Calculated properties

Crystal  Space group  System  Method  Result
triclinic Ag8Hg3Sn4TaSe16  P1  -  r²SCAN+rVV10  computed band gap 0.13 eV
trigonal ordered Mg0.2Zn0.8Se  P3m1  -  DD-r²SCANH with spin-orbit coupling  computed band gap 2.88 eV
Ba4BiAsO  I4mm  -  G0W0 from r²SCAN (with r²SCAN's spin-orbit coupling added)  computed least direct gap by G0W0 with spin-orbit coupling 1.08 eV; computed excess of the least direct gap over the band gap by G0W0 with spin-orbit coupling 0.00 eV
monoclinic ZnBiSb (zinc bismuth antimonide)  C2/m  -  DFT-r2SCAN  energy of formation 0.15 eV per atom
monoclinic Bi5Ru2O12 (bismuth ruthenium oxide)  C2/m  -  r²SCAN+rVV10  net moment 0.00 μB per atom
orthorhombic W-Ru compound WRu2  Immm  -  DFT-r2SCAN  volume 14.4 Å³ per atom
tetragonal ThOs4B4 (thorium osmium boride)  P4_2/n  temperature: 300, doping: 20  r²SCAN with spin-orbit coupling  conductivity mass with 10²⁰ electrons per cm³ at 300 K 0.77 mₑ; peak power factor with electrons at 300 K for 10 fs 13.5 μW/(cm K²); peak power factor with electrons at 300 K for 10 fs along the best axis 27.9 μW/(cm K²); conductivity mass with 10²⁰ holes per cm³ at 300 K 0.39 mₑ
monoclinic Cu2ZnSiSe3S  Cm  -  a search for surface states (r²SCAN)  computed semilocal surface band gap 1.01 eV